First-principles data

Crystal, Space group, Case, Theory, Result
N7TaZr4, C2, -, HSEsol, net magnetization 0.00 μ_B/atom
BePtS2, P42/mmc, -, DFT-PBEsol, shear modulus 40 GPa; tensile modulus 108 GPa
Cs3O4RbSn, P21/c, -, DFT-r2SCAN, net magnetization 0.00 μ_B/atom
IrPSi, Pmn21, temperature: 300, "Boltzmann equation in PET-MAD, on a structure that the potential relaxed and DFT didn't", "average phonon thermal conductivity at 300 K from Boltzmann transport with an ML potential 35.12 W/(m·K); largest principal value of the lattice thermal conductivity tensor at 300 K (machine learning interatomic potential, phonon BTE) 39.11 W/(m·K); lowest directional lattice thermal conductivity at 300 K from the Boltzmann transport equation with a machine-learning interatomic potential 32.55 W/(m·K); ratio of κL along the most conductive direction to that along the least conductive at 300 K (Boltzmann transport, ML interatomic potential) 1.20; mean phonon thermal conductivity κph at 300 K for isotopically pure material (Boltzmann transport, machine-learned force field) 35.55 W/(m·K); phonon ⟨Γ/ω⟩ at 300 K (MLIP, BTE) 0.49 %"